Simulation summary

We ran PET-OMat-S (machine-learned potential) on a SnInAu2(11-20) slab (space group R3m, no. 160) (5.9 Å thick film) and found that its surface energy is 0.48 J/m2. We ran PET-MAD-S 1.6 (machine-learned potential) on a SnAg2BeTe4(100) slab (space group I-42m, no. 121) (9.1 Å thick film) and found that its surface energy is 0.54 J/m2. We ran hybrid DFT (HSE06) on a CuKCl2(11-20) slab (space group R-3m, no. 166) (9.7 Å thick film) (remark: doubtful: it includes the strain energy of another functional's geometry) and found that its surface energy is 0.10 J/m2. We ran DFT (PBEsol) on a SnAg5(010) slab (space group Cmmm, no. 65) (6.0 Å thick film) and found that its surface energy is 1.18 J/m2. We ran DFT (r2SCAN) on the (010) surface of Si3C2Ge (space group Cm) (7.8 Å film) and found that its surface energy is 1.44 J/m2. We ran LDA (VWN) on an Al3CoRh2(101) slab (space group P4/mmm, no. 123) (11.1 Å thick film) (remark: doubtful: it includes the strain energy of another functional's geometry) and found that its surface energy is 2.83 J/m2. When the (11-20) surface of Ba2AgCu (space group R3m) (9.2 Å film) is calculated with AM05, the surface energy is 0.67 J/m2. We ran optPBE-vdW on a Ni3PtCo2(010) slab (space group Amm2, no. 38) (5.1 Å thick film) (remark: doubtful: it includes the strain energy of another functional's geometry) and found that its surface energy is 2.21 J/m2. We ran DFT (r2SCAN) on the (10-10) surface of La3FeGa3Ge2 (space group P-62m) (12.3 Å film) and found that its surface energy is 0.85 J/m2. When an AlIn4P3Sb2(100) slab (space group I-4m2, no. 119) (4.3 Å thick film) is calculated with BEEF-vdW (remark: doubtful: it includes the strain energy of another functional's geometry), the surface energy is 0.46 J/m2. We ran SevenNet-l3i5 (machine-learned potential) on a CuMgCa(10-10) slab (space group P-62m, no. 189) (13.0 Å thick film) and found that its surface energy is 0.52 J/m2. When the (110) surface of Sc5PdGa4 (space group P4/mmm) (7.0 Å film) is calculated with DFT (PBEsol), the surface energy is 1.42 J/m2. When a μ-phase Ni7Ta6(10-11) slab (12.3 Å thick film) is calculated with DFT (r2SCAN), the surface energy is 2.96 J/m2. When a HgNaCsTe2(100) slab (space group I-4m2, no. 119) (7.1 Å thick film) is calculated with hybrid DFT (HSE06), the surface energy is 0.28 J/m2. We ran EAM (force field) on a NiPt2Co(10-10) slab (space group R-3m, no. 166) (7.7 Å thick film) and found that its surface energy is 2.58 J/m2. When an AuPd2Sc3Mg3(10-10) slab (space group P-62m, no. 189) (12.4 Å thick film) is calculated with HSE12 (remark: doubtful: it includes the strain energy of another functional's geometry), the surface energy is 1.24 J/m2. We ran DFT (r2SCAN) on a Rh2MoTi3(10-10) slab (space group P-3m1, no. 164) (3.8 Å thick film) and found that its surface energy is 2.61 J/m2. We ran DFT (PBEsol) on the (100) surface of Zr2FeSi2 (space group P4/mbm) (9.2 Å film) and found that its surface energy is 2.34 J/m2. When the (001) surface of Cr3Co (space group Cmcm) (4.0 Å film) is calculated with MEAM (force field), the surface energy is 1.91 J/m2. When the (010) surface of Ag2Al (space group P21/m) (7.5 Å film) is calculated with PET-OMat-S (machine-learned potential), the surface energy is 0.89 J/m2. When an IrBaO3(10-10) slab (space group P6_3mc, no. 186) (4.9 Å thick film) is calculated with MACE-MPA-0 (machine-learned potential), the surface energy is 0.54 J/m2. When the (001) surface of PtCuAl4 (space group C2/m) (7.0 Å film) is calculated with DFT (r2SCAN), the surface energy is 1.87 J/m2. When an ordered Cd0.4Zn0.6S(100) slab (space group C2, no. 5) (17.6 Å thick film) is calculated with PBEsol+D3(BJ) (remark: doubtful: it includes the strain energy of another functional's geometry), the surface energy is 1.21 J/m2. We ran DFT (r2SCAN) on a Zn2CdMg2Se5(11-20) slab (space group R3m, no. 160) (6.2 Å thick film) and found that its surface energy is 0.46 J/m2.